{"compound": "quartz (SiO2)", "space_group": "P3221", "system": "Ga substituting for Si next to N substituting for O (Ga_Si–N_O), in its lowest form at each charge", "method": "HSE06", "remark": "not checked against measurements", "Ω_rel for q = -1 with EF at the valence-band maximum [Å^3]": 12.4, "Ω_rel for q = -1 with EF at the conduction-band minimum [Å^3]": -4.4}
{"compound": "α-Al2O3", "system": "Pt substituting for Al (Pt_Al), charge 0, spin 1/2, about C1 symmetry, nucleus: Al with 6 O at 1.84 to 1.99 Å, 2.81 Å from the atom with the most spin", "method": "HSE06", "²⁷Al quadrupolar coupling constant [MHz]": 1.75, "EFG asymmetry (Vxx − Vyy)/Vzz": 0.83, "net unpaired spin inside the atomic Voronoi polyhedron [electrons]": -0.002, "atomic s spin population ρs (PAW sphere) [electrons]": -0.001, "Np↑ − Np↓ in the atom's PAW sphere [electrons]": -0.001, "Nd↑ − Nd↓ in the atom's PAW sphere [electrons]": -0.001}
{"compound": "monoclinic Hf0.75Zr0.25O2, space group P21/c, with Ti substituted on 6.25% of the cation sublattice", "system": "stress-free, one quasi-random Hf23Zr7Ti2O64 cell", "method": "r2SCAN+rVV10", "remark": "not checked against measurements", "VRH bulk modulus [GPa]": 185, "shear modulus (Voigt–Reuss–Hill average) [GPa]": 99}
{"compound": "Mg-Ta co-doped Pbcn HfO2 (6.25 cat.% Mg, 12.5 cat.% Ta)", "system": "stress-free, one quasi-random Hf26Ta4Mg2O64 cell", "method": "HSE06 on r2SCAN+rVV10 geometries", "remark": "not checked against measurements", "highest occupied electronic level measured from that of the polar Pca2_1 structure, with energies lined up at the anions [eV]": -0.42, "anion-aligned conduction band edge, with the polar Pca21 phase's conduction band edge as zero [eV]": 0.04}
{"compound": "amorphous In-Ga-O with In:Ga = 1:2", "system": "O atom (bonded to 1 In and 3 Ga; 3.03 Å from the defect) at interstitial H (charge +1; as a hydroxyl; nearest metals Ga at 2.5 Å, In at 2.9 Å, In at 2.9 Å, Ga at 3.0 Å and Ga at 3.2 Å)", "method": "LAK on r2SCAN geometries", "remark": "such values missed their lab check; a learned potential made the glass; the structure isn't a minimum in HSE06", "¹⁷O C_Q [MHz]": -1.54}
{"compound": "Ge_2O≡Ge• dangling bond with added SH, near the Al2O3/Ge(001) interface", "system": "0.8 Å into the Ge from interface 1, the upper (001) face of Ge against Al2O3", "method": "HSE06", "remark": "one site in one model; the site was built around H, so may be tight; a lower structure may be missing; not checked against measurements", "passivation reaction energy (negative if exothermic) exchanging atoms with orthorhombic S8 and H2 molecules (Fermi level at mid-gap of Ge) [eV]": -0.84, "energy of the passivation reaction consuming H2S and liberating 1/2 H2, for a Fermi level in the middle of the Ge gap (negative values exothermic) [eV]": -0.41}
{"compound": "surface reaction SiHCl3_ad → SiHCl2_ad + Cl_ad on Si-terminated NbSi2(10-12) in the presence of 16.9 coadsorbed Nb per nm²", "system": "1.53 nm² cell", "method": "rev-vdW-DF2", "remark": "this method missed its lab check on clean surfaces' barriers; the surface itself rearranges; the layer rearranges into a lower form than its reference; an adsorbed state may be short-lived; it may split as it lands; counts from the reactant's rearranged layer; the layer is metastable; the path may rise further; only an estimate, as no saddle converged; a reactant or product has no intact minimum", "activation barrier relative to the adsorbed reactant [eV]": 0.23}
{"compound": "wurtzite GaN", "space_group": "P63mc", "system": "Al on Ga's site next to Zn on Ga's site, charge 0, spin 1/2, about C1 symmetry", "method": "r2SCAN on HSE06 geometries", "summed spin population Σρ(Al) [electrons]": 0.00, "summed spin population Σρ(Ga) [electrons]": -0.03, "summed spin population Σρ(N) [electrons]": 1.00, "summed spin population Σρ(Zn) [electrons]": 0.03}
{"compound": "splitting of surface-bound AlCl3 into surface-bound AlCl2 and Cl on the Al/Rh-terminated (110) face of RhAl already carrying 11.9 adsorbed fluorine atoms per square nanometer", "system": "1.01 nm² cell", "method": "optB88-vdW//rev-vdW-DF2", "remark": "the same calculation in rev-vdW-DF2 missed its lab check on clean surfaces' barriers; the surface itself rearranges; counts from the reactant's rearranged layer; may include a further rebuilding of the surface; any barrier to entering the layer is left out", "transition-state energy relative to the gas-phase reactant [eV]": -1.71}
{"compound": "low-density amorphous structure of InGaZnO4 at 4.75 grams per cubic centimetre", "system": "O vacancy (charge +1; the missing O was bonded to 2 In and 1 Zn; nearest metals In at 2.1 Å, Zn at 2.4 Å, Zn at 2.8 Å, Zn at 3.7 Å and Ga at 4.0 Å)", "method": "r2SCAN", "remark": "not checked against measurements; a learned potential made the glass; this form is never the stable one in HSE06", "standard deviation σ of the entire In, Ga and H hyperfine pattern in ESR [mT]": 712.4, "residual In, Ga and H hyperfine-induced ESR width without the dominant nucleus (SD of the full spectrum about its centre) [mT]": 5.4, "normalized participation ratio of the spin density (~170-atom cell)": 0.019}
{"compound": "OH-terminated amorphous Ta2O5 (4.7 OH/nm²)", "system": "reaction O-Ta(NtBu)(NEt2)2* + H2O → O-Ta(NtBu)(NEt2)(OH)* + HNEt2 (co-reactant's ligand exchange; following O-H* + Ta(NtBu)(NEt2)3 → O-Ta(NtBu)(NEt2)2* + HNEt2; the grafted Ta is bonded to one O of the surface), 1.27 nm² cell", "method": "r2SCAN+rVV10", "remark": "one patch of a glass that a learned potential made; the starting surface has a lower form", "TS distance between the H and N atoms that become bonded [angstrom]": 1.39, "TS distance between the Ta and O atoms that become bonded [angstrom]": 2.18, "d(O–H) at the TS (bond cleaved) [angstrom]": 1.14, "d(Ta–N) at the TS (bond cleaved) [angstrom]": 2.17, "νi(TS), lower bound [cm-1]": 882}
{"compound": "Pca2₁ ZrO2 with 12.5% Sc on cation sites, compensated by vacancies on 3.12% of O sites", "system": "(001) film at -2% biaxial strain, one quasi-random Zr28Sc4O62 cell, uniform polarization reversal through the tetragonal structure", "method": "PBEsol", "remark": "not checked against measurements; the polar phase is strongly distorted", "ΔEsw (switching barrier) [meV per formula unit]": 7.2, "ΔE between final and initial polarization states, E_final − E_initial, with dopants kept on their original sites [meV per formula unit]": 6.9, "spontaneous polarization Ps (half the switched charge along c) [μC/cm²]": 37.9}
{"compound": "Zn_Hf near the a-HfO2/a-InGaZn4O7 interface", "system": "1.0 Å into the amorphous HfO2 from interface 2, at a site bonded to 7 O", "method": "HSE06", "remark": "one site in one model; a metastable level; involves a charge at which the stack's own anions bond to each other; this method missed its lab check; includes rebonding", "ΔQ (0/-1) [amu^½ Å]": 17.9}
{"compound": "Sc- and H-doped o-Hf0.5Zr0.5O2 (Pca2₁), Sc on 6.25% of cation sites and H on 3.12% of anion sites", "system": "stress-free, one quasi-random Hf15Zr15Sc2O62H2 cell", "method": "r2SCAN+rVV10", "ECN of O": 3.4, "average bond distance of O to its bonded neighbors [angstrom]": 2.135, "ECN of H": 3.0, "average bond distance of H to its bonded neighbors [angstrom]": 2.183}
{"compound": "pristine MgO(100)", "system": "Co atom (bonded to 7 C) of intact adsorbed CoCp(CO)2, coverage 0.71 per nm²", "method": "PBEsol ΔSCF on r2SCAN+rVV10 geometries", "remark": "not checked against measurements; less sure, as electrons probably drifted into a level that the hole pulls down; less sure for a transition metal in a compound", "Co 2p3/2 core-electron binding-energy shift compared with Co bonded to 7 C in isolated gas-phase CoCp(CO)2 [eV]": -0.39}
{"compound": "GaAs(110) slab, initially bare, with F surface coverage of 5.9 atoms per square nanometre", "system": "reaction F(g) → F(surface), 1.35 nm² cell", "method": "RPBE//r2SCAN+rVV10", "remark": "r2SCAN+rVV10 missed its lab check on metals; a rebuilt layer, which a real surface needn't reach", "mean differential reaction energy over the range from zero to this coverage [eV]": -4.19}
{"compound": "polar Pca2_1 HfO2(001) slab between the Ti faces of two TiN(111) electrodes shorted together", "system": "8 cation planes thick, rock-salt TiN strained to fit the film, abrupt single-domain model, polarization counted from cubic fluorite, with 1/2 O removed and 1/2 F added for each outermost cation at its top interface, polarized toward the top interface", "method": "PBEsol on r2SCAN+rVV10 geometries", "remark": "the same calculation in HSE06 missed its lab check", "n-type Schottky barrier with polarisation pointing away from the interface [eV]": 0.90, "Φn (P pointing toward the interface) [eV]": 0.86, "p-type Schottky barrier with polarisation pointing away from the interface [eV]": 3.47, "Φp (P pointing toward the interface) [eV]": 3.52}
{"compound": "non-crystalline GeSe2", "system": "reaction Ge-Se + H2O → Ge-OH + H-Se of one molecule with one Ge-Se bond, at one 2.36 Å bond picked as typical, with the attacked Ge bonded to 4 Se, and the leaving Se to 2 Ge at an angle of 95° to the bond", "method": "r2SCAN+rVV10", "remark": "a learned potential made the glass; a higher saddle may lie on the way", "calculated band gap Eg at Γ for the transition structure [eV]": 1.02}
{"compound": "amorphous InGaZnO_x (In/Ga/Zn molar ratio 10/1/1)", "system": "O atom (bonded to 2 In and 1 Ga; 3.06 Å from the defect) at an O vacancy holding two H (charge 0; as two H on metals; the missing O was bonded to 3 In and 1 Ga; nearest metals Ga at 1.8 Å, In at 2.3 Å, In at 2.4 Å, In at 2.5 Å and In at 3.6 Å)", "method": "r2SCAN", "remark": "such values missed their lab check; a learned potential made the glass; includes a lasting rearrangement of the glass", "¹⁷O C_Q [MHz]": 4.59, "electric-field-gradient (EFG) asymmetry η": 0.20}
{"compound": "antipolar Pbca phase of ZrO2 with Si and Ce substituted on 6.25% and 6.25% of the cation sites, respectively", "system": "stress-free, one quasi-random Zr28Si2Ce2O64 cell", "method": "r2SCAN+rVV10", "ECN of O": 3.1, "average bond distance of O to its bonded neighbors [angstrom]": 2.096}
{"compound": "C", "space_group": "Fd-3m", "system": "B on C's site next to Be on C's site, charge 0, spin 1/2, about Cs symmetry", "method": "r2SCAN on HSE06 geometries", "remark": "probably depends on the cell's size", "summed spin population Σρ(B) [electrons]": 0.00, "summed spin population Σρ(Be) [electrons]": 0.07, "summed spin population Σρ(C) [electrons]": 0.93}
{"compound": "MgCl2(10-14)", "system": "reaction Mg(dmpe)* + 2 Cl* → Mg vacancy + MgCl2(dmpe)(g) (dmpe = 1,2-bis(dimethylphosphino)ethane) at a top Mg atom (originally bonded to 5 Cl), 1.56 nm² cell", "method": "r2SCAN+rVV10", "remark": "not checked against measurements", "desorption energy of the volatile etch product [eV]": 3.35}
{"compound": "single Pt adatom on the Au(111) surface", "method": "RPBE", "remark": "the same calculation in r2SCAN+rVV10 missed its lab check on barriers", "lowest hopping diffusion barrier [eV]": 0.140}
{"compound": "4H-SiC", "system": "Ge substituting for Si next to the C vacancy (Ge_Si–V_C), on the hexagonal site of Si and the quasi-cubic site of C, net spin 0 μB at charge 0 and 1 μB at charge -1, in a metastable form at charge -1", "method": "DD-r2SCAN", "remark": "such values missed their lab check", "vertical emission energy for radiative capture of an electron by the defect in charge state 0 [eV]": 0.20, "vertical photoionization energy for electron emission from charge state -1 [eV]": 1.33, "vertical optical emission energy, defect to valence band, charge -1 before capture [eV]": 2.18, "vertical photoionisation energy for hole release from charge state 0 [eV]": 3.30}